First-principles data

formula	system	functional	remark	result
InGaZnO4 (amorphous, bare surface)	C atom (bonded to 2 H, C and Al; C-C 1.54 Å, C-Al 1.95 Å) of intact adsorbed AlEt3, adsorbed at an areal density of 0.86/nm²	r2SCAN+rVV10	one small patch, and a learned potential made the glass; at best metastable, as a reacted form is lower	d(C–H) 1.10 angstrom; height above the topmost non-hydrogen atom of the adsorbate-free surface 1.0 angstrom
SiO2 on Si3N4 (model 2)	Si dangling bond (backed by three N) (charge +1; 6.4 Å into the amorphous Si3N4 from the interface; nearest its centre are Si at 0.0 Å, N at 1.6 Å and N at 1.7 Å) in a stack	PBEsol on HSE06 geometries	atoms' shifts narrowly missed their lab check; one small model of the interface	change in initial-state Si 2p binding energy caused by the defect at one atom 0.0 Å from its centre 1.67 eV; change in initial-state N 1s binding energy caused by the defect at one atom 1.6 Å from its centre 1.14 eV; initial-state N 1s BE shift due to the defect for the atom with the lower of 2 distinct values 1.7 Å from its center 0.78 eV; defect-induced initial-state N 1s binding-energy shift for one atom 1.7 Å from the defect center (higher-valued of 2 site types at that distance) 0.93 eV; change in initial-state N 1s binding energy caused by the defect at one atom 2.0 Å from its centre 1.75 eV; change in initial-state Si 2p binding energy caused by the defect at one atom 2.4 Å from its centre 0.81 eV
bare copper(111)	reaction Co(CO)3(NO) → Co(CO)3* + NO*, simulation cell cross-section 0.88 nm²	r2SCAN+rVV10	a structure isn't fully relaxed	transition-state Bader charge of the reacting Cu atom 0.14 e; transition-state Bader charge of the reacting Co atom 0.52 e; transition-state Bader charge of the reacting N atom -0.21 e
gaseous ZrCp(NH2)3	name: triamido(cyclopentadienyl)zirconium	r2SCAN-D4//ωB97X-D3(BJ)	not checked against measurements; more diffuse functions might bind the anion more; the ion is at best metastable	EA_adiab -0.31 eV; VDE of the anion 0.14 eV